Simulation summary

BaAl2Sb2O7 (R32, No. 155), at 300 K | r²SCAN | phonon frequency at 50% of cumulative κ_lat (grain size 100 nm) 52 cm⁻¹ | phonon frequency at 90% of cumulative κ_lat (grain size 100 nm) 180 cm⁻¹